Compound	Symmetry	Case	measured	Method	Remark	E$_f$ [eV atom⁻¹]
Cu$_3$PO$_4$F$_3$	R3	-	-	DFT-PBE	-	-1.3
KCuCl$_3$	Pm$\bar{3}$m	-	KCuCl3 (P21/c): formation enthalpy -667 kJ/mol (single crystal, 298.15 K)	revPBE+D3(BJ)	doubtful: it includes the strain energy of another functional's geometry	-1.2
LaLuCO	R3m	-	-	DFT (r2SCAN)	-	-1.8
stannite-type Cu$_2$HgSnSe$_4$	-	-	-	DFT-PBEsol	-	-0.3
WMoS4	P-3m1	-	-	PBE+D3(BJ)	-	-1.0
LiAsSe$_2$	P4/mmm	-	-	PBE+D3	-	-0.5
CePbIn2O6	R32	-	-	DFT-PBE	-	-1.9
In6Se7	P21/m	-	-	PET-MAD-S 1.6 (machine-learned potential)	-	-0.6
HfTiVN$_3$	P$\bar{3}$m1	P$\bar{3}$m1-ordered, unlike-pair fraction 0%	-	DFT (r2SCAN)	-	-1.7
Y$_2$GaAlN$_4$	Imma	Imma-ordered, unlike-pair fraction 46%	-	TPSS	doubtful: it includes the strain energy of another functional's geometry	-1.1
Ag$_3$PS$_4$	I$\bar{4}$2m	-	-	DFT-PBE	-	-0.2
Ce$_2$BaSnO$_6$	R3	-	-	MACE-MPA-0+D3(BJ) (machine-learned potential)	-	-3.0
W$_3$MoSe$_6$Te$_2$	P$\bar{6}$m2	-	-	DFT-PBEsol	doubtful: it includes the strain energy of another functional's geometry	-0.5
VWS4	P-6m2	-	-	DFT-PBE	doubtful: it includes the strain energy of another functional's geometry	-0.9
Bi$_2$SbCl	R$\bar{3}$m	-	-	PET-OMat-S (machine-learned potential)	-	-0.1
Sr$_4$ScNbSe$_8$	C2/m	-	-	DFT-PBE	-	-1.5
GeSb$_2$S$_4$	R3m	-	-	rVV10	-	-0.4
AsNiO$_3$	R$\bar{3}$c	-	-	DFT-PBE	not the ground state; doubtful: it includes the strain energy of another functional's geometry	-0.6
RhAgCu	P3m1	-	-	PW91	doubtful: it includes the strain energy of another functional's geometry	0.2
HfGeSiO$_6$	P2	-	-	r2SCAN+rVV10	doubtful: it includes the strain energy of another functional's geometry	-2.8
Ge$_4$SSe$_7$	C2	-	-	SevenNet-l3i5 (machine-learned potential)	-	-0.3
Zn$_4$SnS$_6$	Cc	-	-	DFT-PBEsol	-	-0.5
Ti$_2$SnGeO$_8$	Cmm2	-	-	DFT-PBEsol	-	-2.4
Ge$_4$S$_3$Se	R$\bar{3}$m	-	-	DFT (r2SCAN)	doubtful: it includes the strain energy of another functional's geometry	-0.1
Na2HgGeO4	Pmm2	-	-	MACE-MPA-0 (machine-learned potential)	-	-1.2
Pb4Al2TaNbO12	I4/mmm	-	-	DFT (LDA)	doubtful: it includes the strain energy of another functional's geometry	-2.7
Fe$_3$NiB$_4$	Imm2	-	-	DFT-PBE	doubtful: it includes the strain energy of another functional's geometry	-0.4
LaRhIn	P-62m	-	-	PET-MAD-S 1.6 (machine-learned potential)	-	-0.8
RbLaHf2O6	P4/mmm	-	-	DFT-PBE	-	-3.3
InGaAlAs$_3$	Cm	-	-	MACE-MPA-0 (machine-learned potential)	-	-0.3
Sn$_3$HfO$_8$	Cmmm	-	-	SevenNet-0 (machine-learned potential)	-	-2.1
La$_3$FeAl$_2$O$_9$	P4/mmm	-	-	DFT (r2SCAN)	doubtful: it includes the strain energy of another functional's geometry	-3.3